DFT results

CuGa3O6 [P-31m] by r2SCAN => heat of formation -1.49 eV atom⁻¹